Calculated properties

1. Sr3Te2S [I4/mmm, no. 139]: r2SCAN+rVV10 Pugh's ductility index (B/G) 1.54, longitudinal elastic wave velocity (v_l) 4.08 km/s, shear-wave speed c_s 2.41 km/s, mean sound velocity v_m 2.67 km/s, θ_Debye 245 K, theoretical minimum κ_L 0.47 W/m-K
2. RbO3 [P21]: r²SCAN Pugh's ductility index (B/G) 2.13, longitudinal elastic wave velocity (v_l) 3.13 km/s, shear-wave speed c_s 1.68 km/s, mean sound velocity v_m 1.88 km/s, θ_Debye 215 K, theoretical minimum κ_L 0.53 W/m-K
3. ZnInAsSe [R3m, no. 160]: r2SCAN+rVV10 Pugh's ductility index (B/G) 2.23, longitudinal elastic wave velocity (v_l) 4.25 km/s, shear-wave speed c_s 2.25 km/s, mean sound velocity v_m 2.51 km/s, θ_Debye 254 K, theoretical minimum κ_L 0.56 W/m-K
4. CaVAsO6 [P-31c, no. 163]: r²SCAN Pugh's ductility index (B/G) 2.25, longitudinal elastic wave velocity (v_l) 6.93 km/s, shear-wave speed c_s 3.66 km/s, mean sound velocity v_m 4.09 km/s, θ_Debye 537 K, theoretical minimum κ_L 1.5 W/m-K
5. CrAsTe [P2_13, no. 198]: r²SCAN Pugh's ductility index (B/G) 1.39, longitudinal elastic wave velocity (v_l) 4.82 km/s, shear-wave speed c_s 2.92 km/s, mean sound velocity v_m 3.22 km/s, θ_Debye 344 K, theoretical minimum κ_L 0.76 W/m-K
6. Cu5O4(AsO4)2 [P-1]: r²SCAN Pugh's ductility index (B/G) 2.03, longitudinal elastic wave velocity (v_l) 4.91 km/s, shear-wave speed c_s 2.68 km/s, mean sound velocity v_m 2.99 km/s, θ_Debye 393 K, theoretical minimum κ_L 1.1 W/m-K
7. double perovskite Sr2ScTaO6 [P2_1/c, no. 14]: r²SCAN Pugh's ductility index (B/G) 1.81, longitudinal elastic wave velocity (v_l) 6.74 km/s, shear-wave speed c_s 3.80 km/s, mean sound velocity v_m 4.23 km/s, θ_Debye 535 K, theoretical minimum κ_L 1.4 W/m-K
8. Sc2Mo3Si4 [Pnma, no. 62]: r²SCAN (remark: metallic, and in good metals electrons carry most of the heat) Pugh's ductility index (B/G) 1.62, longitudinal elastic wave velocity (v_l) 7.47 km/s, shear-wave speed c_s 4.35 km/s, mean sound velocity v_m 4.83 km/s, θ_Debye 576 K, theoretical minimum κ_L 1.4 W/m-K